First-principles data

wurtzite AlN in which Zn replaces 4.17% of the cations and O replaces 4.17% of the anions, stress-free, Al₄₆Zn₂N₄₆O₂ SQS supercell, one configuration by DFT (LDA) (remark: the same calculation in r2SCAN+rVV10 missed its lab check) → thickness coupling coefficient kt² 7.8 %
wz-AlN with a cation-site Er concentration of 41.7%, stress-free, Al₂₈Er₂₀N₄₈ SQS supercell, one configuration by DFT (LDA) (remark: the same calculation in r2SCAN+rVV10 missed its lab check) → thickness coupling coefficient kt² 19.8 %
Hf-doped wurtzite AlN with Hf on 6.25% of cation sites and charge-compensating vacancies on 2.08% of cation sites, (0001) film, +2% biaxial strain, one Al₄₄Hf₃N₄₈ SQS by r²SCAN+rVV10 (remark: this method missed its lab check) → thickness coupling coefficient kt² 16.6 %
wurtzite Al₀.₈₃Sc₀.₁₇N with oxygen substituted on 6.25% of anion sites and a compensating cation-vacancy concentration of 2.08% of cation sites, stress-free, Al₃₉Sc₈N₄₅O₃ SQS supercell, one configuration by DFT-r2SCAN (remark: the same calculation in r2SCAN+rVV10 missed its lab check) → thickness coupling coefficient kt² 14.4 %
wz-AlN with a cation-site B concentration of 16.7%, (0001) film, +2% biaxial strain, one Al₄₀B₈N₄₈ SQS by DFT-r2SCAN (remark: the same calculation in r2SCAN+rVV10 missed its lab check) → thickness coupling coefficient kt² 8.9 %
Mg and Ta co-doped wurtzite AlN (25% and 12.5% of cation sites, respectively), (0001) film, 0% biaxial strain, one Al₃₀Mg₁₂Ta₆N₄₈ SQS by DFT-PBEsol (remark: the same calculation in r2SCAN+rVV10 missed its lab check) → thickness coupling coefficient kt² 17.1 %
wz-GaN with a cation-site Dy concentration of 16.7%, stress-free, Ga₄₀Dy₈N₄₈ SQS supercell, one configuration by DFT-HSE06 (remark: not checked against measurements) → thickness coupling coefficient kt² 4.8 %
wz-Al₀.₇₅Sc₀.₂₅N with a cation-site Gd concentration of 16.7%, stress-free, Al₂₈Sc₁₂Gd₈N₄₈ SQS supercell, one configuration by r²SCAN+rVV10 (remark: this method missed its lab check) → thickness coupling coefficient kt² 17.6 %
wz-Ga₀.₇₅Sc₀.₂₅N with a cation-site B concentration of 12.5%, stress-free, Ga₃₀Sc₁₂B₆N₄₈ SQS supercell, one configuration by DFT (LDA) (remark: not checked against measurements) → thickness coupling coefficient kt² 13.1 %
Li and Si co-doped wurtzite AlN (12.5% and 25% of cation sites, respectively), stress-free, Al₃₀Si₁₂Li₆N₄₈ SQS supercell, one configuration by DFT (LDA) (remark: the same calculation in r2SCAN+rVV10 missed its lab check) → thickness coupling coefficient kt² 9.1 %
Zn and Sn co-doped wurtzite AlN (25% and 25% of cation sites, respectively), stress-free, Al₂₄Zn₁₂Sn₁₂N₄₈ SQS supercell, one configuration by DFT-r2SCAN (remark: the same calculation in r2SCAN+rVV10 missed its lab check) → thickness coupling coefficient kt² 4.8 %
wurtzite GaN with Sr on 8.33% of the cation sites and Ti on 8.33% of the cation sites, stress-free, one quasi-random Ga40Sr4Ti4N48 cell by DFT-HSE06 (remark: not checked against measurements) → thickness coupling coefficient kt² 1.8 %
wurtzite AlN with In on 4.17% of the cation sites and Y on 4.17% of the cation sites, stress-free, one quasi-random Al44In2Y2N48 cell by DFT (LDA) (remark: the same calculation in r2SCAN+rVV10 missed its lab check) → thickness coupling coefficient kt² 8.6 %
wz-AlN with a cation-site Gd concentration of 33.3%, (0001) film, +2% biaxial strain, one Al₃₂Gd₁₆N₄₈ SQS by DFT (LDA) (remark: the same calculation in r2SCAN+rVV10 missed its lab check) → thickness coupling coefficient kt² 16.5 %
wurtzite Al0.67Sc0.33N with Ca on 8.33% of the cation sites and Hf on 8.33% of the cation sites, stress-free, one quasi-random Al24Sc16Hf4Ca4N48 cell by DFT-PBEsol (remark: the same calculation in r2SCAN+rVV10 missed its lab check; functionals disagree widely) → thickness coupling coefficient kt² 42.1 %
Mg and Ta co-doped wurtzite AlN (16.7% and 8.33% of cation sites, respectively), (0001) film, +2% biaxial strain, one Al₃₆Mg₈Ta₄N₄₈ SQS by DFT-PBEsol (remark: the same calculation in r2SCAN+rVV10 missed its lab check) → thickness coupling coefficient kt² 22.7 %
Zr-doped wurtzite Al₀.₇₅Sc₀.₂₅N with Zr on 6.25% of cation sites and charge-compensating vacancies on 2.08% of cation sites, (0001) film, +3% biaxial strain, one Al₃₂Sc₁₂Zr₃N₄₈ SQS by r²SCAN+rVV10 (remark: this method missed its lab check; linear only in small fields; functionals disagree widely) → thickness coupling coefficient kt² 86.3 %
La-doped wurtzite ZnO with La on 8.33% of cation sites and charge-compensating vacancies on 4.17% of cation sites, stress-free, Zn₄₂La₄O₄₈ SQS supercell, one configuration by DFT-HSE06 (remark: not checked against measurements) → thickness coupling coefficient kt² 6.2 %
wurtzite GaN with Sc on 50% of the cation sites, with the dopants filling adjacent basal planes in turn, stress-free, Ga24Sc24N48 cell by r²SCAN+rVV10 (remark: not checked against measurements) → thickness coupling coefficient kt² 5.2 %
wurtzite Al₀.₆₇Sc₀.₃₃N in which Mg replaces 12.5% of the cations and 4.17% of the N sites are left vacant for charge compensation, stress-free, Al₂₆Sc₁₆Mg₆N₄₆ SQS supercell, one configuration by DFT-r2SCAN (remark: the same calculation in r2SCAN+rVV10 missed its lab check) → thickness coupling coefficient kt² 25.8 %
wurtzite AlN with Ca on 8.33% of the cation sites and Ta on 4.17% of the cation sites, stress-free, one quasi-random Al42Ca4Ta2N48 cell by r²SCAN+rVV10 (remark: this method missed its lab check) → thickness coupling coefficient kt² 9.4 %
wurtzite AlN with In on 16.7% of the cation sites, stress-free, one quasi-random Al40In8N48 cell by DFT-r2SCAN (remark: the same calculation in r2SCAN+rVV10 missed its lab check) → thickness coupling coefficient kt² 5.3 %
Ge-doped wurtzite Al₀.₆₇Sc₀.₃₃N with Ge on 12.5% of cation sites and charge-compensating vacancies on 4.17% of cation sites, stress-free, Al₂₄Sc₁₆Ge₆N₄₈ SQS supercell, one configuration by DFT-r2SCAN (remark: the same calculation in r2SCAN+rVV10 missed its lab check) → thickness coupling coefficient kt² 16.5 %
wurtzite-structure AlN alloyed with Sc at 41.7% cation-site occupancy, Sc atoms filling entire columns along c, unstrained Al₂₈Sc₂₀N₄₈ supercell by DFT-HSE06 (remark: the same calculation in r2SCAN+rVV10 missed its lab check) → thickness coupling coefficient kt² 28.1 %
wurtzite GaN with Zn on 33.3% of the cation sites and Nb on 16.7% of the cation sites, stress-free, one quasi-random Ga24Zn16Nb8N48 cell by DFT-r2SCAN (remark: not checked against measurements) → thickness coupling coefficient kt² 4.7 %
Be and Ge co-doped wurtzite GaN (8.33% and 8.33% of cation sites, respectively), stress-free, Ga₄₀Be₄Ge₄N₄₈ SQS supercell, one configuration by DFT-PBEsol (remark: not checked against measurements) → thickness coupling coefficient kt² 1.1 %
Ce-doped wurtzite Zn₀.₆₇Mg₀.₃₃O with Ce on 4.17% of cation sites and charge-compensating vacancies on 4.17% of cation sites, stress-free, Zn₂₈Mg₁₆Ce₂O₄₈ SQS supercell, one configuration by r²SCAN+rVV10 (remark: not checked against measurements) → thickness coupling coefficient kt² 12.5 %
wurtzite AlN with Ca on 16.7% of the cation sites and Hf on 16.7% of the cation sites, (0001) film at +1% biaxial strain, one quasi-random Al32Ca8Hf8N48 cell by r²SCAN+rVV10 (remark: this method missed its lab check) → thickness coupling coefficient kt² 14.2 %
Sr and Ge co-doped wurtzite AlN (8.33% and 8.33% of cation sites, respectively), stress-free, Al₄₀Sr₄Ge₄N₄₈ SQS supercell, one configuration by DFT-HSE06 (remark: the same calculation in r2SCAN+rVV10 missed its lab check) → thickness coupling coefficient kt² 5.1 %
wz-AlN with a cation-site Y concentration of 33.3%, (0001) film, +1% biaxial strain, one Al₃₂Y₁₆N₄₈ SQS by r²SCAN+rVV10 (remark: this method missed its lab check) → thickness coupling coefficient kt² 15.5 %
wurtzite Al0.83Sc0.17N with O on 12.5% of the anion sites and compensating vacancies on 4.17% of the cation sites, stress-free, one quasi-random Al38Sc8N42O6 cell by DFT (LDA) (remark: the same calculation in r2SCAN+rVV10 missed its lab check) → thickness coupling coefficient kt² 18.0 %
wurtzite GaN with Zn on 16.7% of the cation sites and Si on 16.7% of the cation sites, (0001) film at 0% biaxial strain, one quasi-random Ga32Zn8Si8N48 cell by DFT-PBEsol (remark: not checked against measurements) → thickness coupling coefficient kt² 1.3 %